SevenNet-l3i5 (machine-learned potential) predicts that Sc₃IrO₆ (#148) has a frequency of the lowest Γ-point optical mode (negative values denote imaginary frequencies) of 113.8 1/cm.